Computed values

When the etch step CF3I(g) → CF3 (on 1 O) + I (on 2 Zn) (CF3I breaking its C-I bond) on bare a-InGaZnO4 (1.16 nm² supercell) is calculated with transition-state theory on HSE06-D3(BJ)//r2SCAN+rVV10 (remark: not checked against measurements; one patch of a glass that a learned potential made), the common logarithm of the rate in s⁻¹ per empty site for crossing the barrier from the gas at 1 Torr and 250 °C is -6.8, the common logarithm of the rate in s⁻¹ per empty site for crossing the barrier from the gas at 1 Torr and 600 °C is -3.4, the common logarithm of the rate coefficient in s⁻¹ for crossing the barrier from the adsorbed state at 25 °C is -17.8, the common logarithm of the rate coefficient in s⁻¹ for crossing the barrier from the adsorbed state at 250 °C is -4.7 and the common logarithm of the rate coefficient in s⁻¹ for crossing the barrier from the adsorbed state at 600 °C is 2.2.
We ran RPBE//PBE0-D3(BJ) on the gas-phase reaction Ir(C2H4)2Cp → Ir(C2H4)2 + Cp (remark: not checked against measurements) and found that its ΔHr(T = 298 K) is 266.8 kJ mol⁻¹.
When the gas-phase reaction [ZnMeEt]2 → 2 ZnMeEt is calculated with CCSD(T)//PBE0-D3(BJ) (remark: not checked against measurements; the dimer is a loose pair), the enthalpy change of dissociation at 298 K is 25.4 kJ mol⁻¹.
When the dissociation of adsorbed CH2N into adsorbed HCN and H on the Al/Ir-terminated IrAl(110) surface is calculated with r2SCAN+rVV10//rev-vdW-DF2 (remark: the same calculation in rev-vdW-DF2 missed its lab check), the activation energy from the adsorbed reactant is 1.21 eV.